Simulation summary

LiB6O9F (space group Pna21) by r2SCAN shifted to the HSE06 gap -> n_∞ 1.52, electronic contribution to the dielectric constant 2.30, refractive index at a wavelength of 589 nm 1.53, long-wavelength birefringence 0.053, birefringence Δn at 589 nm 0.054, V_d 85
InS6Tb3 (space group Pnnm, orthorhombic) by r2SCAN shifted to the HSE06 gap -> n_∞ 2.67, electronic contribution to the dielectric constant 7.13, refractive index at a wavelength of 589 nm 2.90, long-wavelength birefringence 0.078, birefringence Δn at 589 nm 0.140, photon energy hν at the 1 per micron onset of direct absorption 2.40 eV
C16H40As2N2Se6 (space group P-1, triclinic) by r2SCAN+rVV10 shifted to the HSE06 gap -> n_∞ 1.96, electronic contribution to the dielectric constant 3.84, refractive index at a wavelength of 589 nm 2.07, long-wavelength birefringence 0.361, birefringence Δn at 589 nm 0.487, V_d 9.1
Ba2GaLiSe4 (space group P2_1/m, monoclinic) by r2SCAN+rVV10 shifted to the HSE06 gap -> n_∞ 2.31, electronic contribution to the dielectric constant 5.35, refractive index at a wavelength of 589 nm 2.44, long-wavelength birefringence 0.046, birefringence Δn at 589 nm 0.038, V_d 13
KBa2IO6 (space group R-3) by r2SCAN shifted to the HSE06 gap -> n_∞ 1.81, electronic contribution to the dielectric constant 3.28, refractive index at a wavelength of 589 nm 1.84, long-wavelength birefringence 0.011, birefringence Δn at 589 nm 0.012, V_d 49
Au3Bi2KRb2 (space group R-3m, rhombohedral) by r2SCAN shifted to the HSE06 gap with spin–orbit coupling -> n_∞ 3.27, electronic contribution to the dielectric constant 10.7, refractive index at a wavelength of 589 nm 4.28, long-wavelength birefringence 0.041, birefringence Δn at 589 nm 0.423, photon energy hν at the 1 per micron onset of direct absorption 1.30 eV
GdO2 (space group C2/m, monoclinic) by r2SCAN shifted to the HSE06 gap -> n_∞ 1.98, electronic contribution to the dielectric constant 3.90, refractive index at a wavelength of 589 nm 2.01, long-wavelength birefringence 0.118, birefringence Δn at 589 nm 0.127, V_d 45
Li3Se8Tm3Zr (space group R-3m, rhombohedral) by r2SCAN shifted to the HSE06 gap -> n_∞ 2.57, electronic contribution to the dielectric constant 6.60, refractive index at a wavelength of 589 nm 2.90, long-wavelength birefringence 0.185, birefringence Δn at 589 nm 0.344, photon energy hν at the 1 per micron onset of direct absorption 2.13 eV